DFT results

Calculations on a Ga atom (bonded to 5 O at 1.86 to 2.34 Å) in amorphous indium gallium oxide with an atomic In:Ga ratio of 1:2 (defect-free, quenched sample 6) with HSE06 on r2SCAN geometries (remark: such values missed their lab check; a learned potential made the glass) yield a gallium-71 quadrupolar coupling C_Q of -11.9 MHz. Calculations on a Ga atom (neighbours O at 1.82, 1.87 and 1.87 Å; H at 1.53 Å; nearest metal Ga at 3.13 Å; 1.53 Å from the defect) at interstitial H (charge -1; as H on metal; nearest metals Ga at 1.5 Å, In at 2.2 Å, Ga at 2.7 Å, Ga at 3.1 Å and Ga at 3.2 Å) in amorphous In-Ga oxide (In:Ga = 1:5) with HSE06 on r2SCAN geometries (remark: such values missed their lab check; a learned potential made the glass; usually not the lowest form at this charge; the sign means little, as η is near 1) yield a gallium-71 quadrupolar coupling C_Q of -20.6 MHz and a quadrupole asymmetry parameter η of 0.93.